First-principles data

| Compound | Symmetry | Functional | Result |
|---|---|---|---|
| Si: the Si(001) surface with 1 C, 2 Si and 2 H added, structure c1cd03 | - | PBEsol | E_rel (start = 0) -0.16 eV |
| KCuHgS2 | P2_1/m, monoclinic | r²SCAN | ΔHf -0.58 eV/atom |